Calculated properties

We ran revPBE on a nickel-on-copper substitution in roquesite (CuInS2) (1 in every 8 substituted) (remark: doubtful: it includes the strain energy of another functional's geometry) and found that its ΔE_sub is 0.5 eV. We ran GGA-PBE on a tellurium-on-selenium substitution in Cu3TaSe4 (space group P-43m) (1 in every 16 substituted) (remark: doubtful: it includes the strain energy of another functional's geometry) and found that its ΔE_sub is 0.5 eV. We ran DFT-LDA on a bismuth-on-selenium substitution in In2SeS (space group P-6m2) (1 in every 8 substituted) (remark: doubtful: it includes the strain energy of another functional's geometry) and found that its ΔE_sub is 2.0 eV. When a magnesium-on-aluminum substitution (site 3 of 3) in GaAl5N6 (space group R3) (1 in every 20 substituted) is calculated with r2SCAN meta-GGA (remark: doubtful: it includes the strain energy of another functional's geometry), the ΔE_sub is 3.7 eV. When a tellurium-on-arsenic substitution (site 2 of 2) in Al4PAs3 (space group Pmm2) (1 in every 12 substituted) is calculated with PET-OMat-S (machine-learned potential), the ΔE_sub is 0.5 eV. When a hafnium-on-niobium substitution in Zr3NbC4 (space group R-3m) (1 in every 4 substituted) is calculated with r2SCAN meta-GGA, the ΔE_sub is -1.0 eV. When a cadmium-on-indium substitution in chalcopyrite AgInSe2 (1 in every 8 substituted) is calculated with PET-OMat-S+D3(BJ) (machine-learned potential), the ΔE_sub is 0.6 eV. When a germanium-on-gallium substitution (site 2 of 2) in GaAlN2 (space group P3m1) (1 in every 8 substituted) is calculated with RPBE (remark: doubtful: it includes the strain energy of another functional's geometry), the ΔE_sub is 2.7 eV. We ran optB86b-vdW on a lead-on-aluminum substitution in WOs2Al (space group Fm-3m) (1 in every 8 substituted) (remark: doubtful: it includes the strain energy of another functional's geometry) and found that its ΔE_sub is 4.5 eV. When a zirconium-on-titanium substitution in TiCoGa5 (space group P4/mmm) (1 in every 4 substituted) is calculated with DFT-LDA (remark: doubtful: it includes the strain energy of another functional's geometry), the ΔE_sub is -0.5 eV. We ran r2SCAN meta-GGA on Si substituting for Al (site 2 of 4) in GaAl2N3 (space group Cm) (1 in 8) (remark: doubtful: it includes the strain energy of another functional's geometry) and found that its ΔE_sub is 3.4 eV. When an iodine-on-sulfur substitution (site 2 of 4) in GeSb2S4 (space group R3m) (1 in every 16 substituted) is calculated with DFT-LDA, the ΔE_sub is 0.4 eV.